At the HSE06 hybrid DFT level, O substituting for F (site 3 of 3) in BaSn2F5I [Pmma] (1 in 20) (remark: doubtful) shows a M_tot per cell of 0.000 μ_B and a largest local spin magnetic moment μ_spin of 0.000 μ_B.
At the PET-OMAD-S (machine-learned potential) level, Ga3 V5 [I-4m2] shows a polycrystalline shear modulus in the Voigt-Reuss-Hill approximation of 33.98 GPa, an E_Hill of 95.03 GPa, an elastic stiffness constant C11 of 172.5 GPa, an elastic stiffness constant C12 of 169.9 GPa, an elastic stiffness constant C13 of 126.3 GPa and an elastic stiffness constant C33 of 212.1 GPa.
At the DFT (PBEsol) level, Al5 Cu3 Ni2 [Cm] shows an E_form of -0.39 eV per atom.
According to DFT-LDA, a (10-10)-oriented slab of Cu1 Te2 Ti6 (film thickness ~12 Å, plane indexed on the ordered lattice, V replacing the outermost Ti atoms) has a density of states within about 0.2 eV of the Fermi energy of 0.930 states/eV per atom, a spin polarization near the Fermi level of 2.39 % and a largest local spin magnetic moment μ_spin of 1.909 μ_B.